Computed values

LDA run on GaSbN2 [P3m1], lattice fixed to that of GaAlN2 finished: computed bandgap = 0.00 eV
BLYP run on AuCu5Sn6 [C2/m], (010)-plane biaxial strain: -3% finished: average DOS within approximately ±0.4 eV of the Fermi level = 0.381 states/eV per atom
PBE run on SnGeSi6 [R3m], +2.4% biaxial strain in the (0001) plane finished: lattice parameter along the a axis = 8.180 Å, lattice parameter c = 9.659 Å, crystallographic density Dx = 3.203 g/cm3, average distance from each atom to its closest neighbor = 2.433 Å, shortest bond length from Ge to its first coordination sphere = 2.482 Å, maximum first-shell Ge–neighbour separation r_max = 2.595 Å
rSCAN run on wurtzite GaAs [P63mc] finished: computed bandgap = 0.92 eV; vs experiment: GaAs (sphalerite, F-43m): band gap 1.43 eV (at Γ)
HSE06 run on Cu2GaScO4 [P-3m1] finished: computed bandgap = 2.54 eV
PBEsol run on SrTi3O6 [P4/mmm] finished: atomic volume = 11.3 Å³/atom
HSE06@PBE run on moganite (SiO2) [C2/c], +2% uniaxial strain along [001], other dimensions held finished: computed bandgap = 7.69 eV; vs experiment: unstrained SiO2 (phase not stated): band gap 9.0 eV (indirect)
PET-OMAD-S (machine-learned potential) run on Cs2Cd2Cl3Br3 [P-6m2] finished: elastic stiffness coefficient c11 = 25.66 GPa, elastic stiffness coefficient c12 = 8.90 GPa, elastic stiffness coefficient c13 = 5.92 GPa, elastic stiffness coefficient c33 = 32.80 GPa, elastic stiffness coefficient c44 = -1.12 GPa
HSE03 run on In3AlPAs3 [P3m1] finished: computed bandgap = 0.92 eV
PBEsol run on TaAs2 [I4/mmm] finished: bulk modulus = 160 GPa
PBE run on Hg2ZnTe3 [C2], (001)-plane biaxial strain: +2%, cell clamped out of plane finished: average distance from each atom to its closest neighbor = 2.717 Å, shortest bond length from Zn to its first coordination sphere = 2.702 Å, maximum first-shell Zn–neighbour separation r_max = 2.797 Å
GW (G0W0@LDA) run on RbCl [Pm-3m], +0.5% biaxial strain in the (110) plane finished: computed bandgap = 7.71 eV; vs experiment: unstrained RbCl (rocksalt, Fm-3m): band gap 8.2 eV (80 K, direct, Γ15(3/2)-Γ1 interband threshold, optical absorption)